[r2SCAN] AlSrO3 (space group #221): heat of formation = -2.86 eV atom⁻¹
[AMSET without the carriers' screening of phonons (r²SCAN's bands fitted to HSE06's, with spin-orbit coupling)] Ga12ZnK4P10 (space group #217), temperature: 600, bands: hse06, carriers: electrons, doping: 19: AMSET-calculated electron mobility μe at 600 K = 82 cm2/V·s, electron drift mobility along the second-best axis at T = 600 K from AMSET = 82 cm2/V·s, fraction of electron scattering due to polar phonons in the pure crystal at 600 K = 98 %, electron POP scattering rate at 600 K (undoped crystal) = 56.6 per ps, μe (n = 10¹⁹ cm⁻³, 600 K, AMSET) = 65 cm2/V·s, AMSET n-type conductivity at 600 K for n = 10¹⁹ cm⁻³ = 104 S/cm